| crystal | functional | result |
|---|---|---|
| Rh(001) deposited on Si₃N₄(0001) (β-silicon nitride type) | r²SCAN+rVV10 with HSE06 band edges | electron barrier 4.18 eV |
| Pm-3m HoMg(100) on P-1 CaGe2O5(010) | r²SCAN+rVV10 | shortest distance across 2.09 Å; interface dipole -1.44 eV |
| Al₀.₉₃₇₅Ga₀.₀₆₂₅As/In₀.₆₈₇₅Ga₀.₃₁₂₅P interface, (001) orientation, at the in-plane lattice constant of GaAs | HSE06 + SOC | electron barrier from the first layer into the second -0.194 eV; hole barrier from the first layer into the second -0.104 eV; calculated first layer's gap 1.968 eV; calculated second layer's gap 1.670 eV |
| C2/m Al2O3(100) on Fd-3m MgAl2O4(100) | r²SCAN+rVV10 | work of separation 1.20 J/m²; shortest distance across 1.84 Å |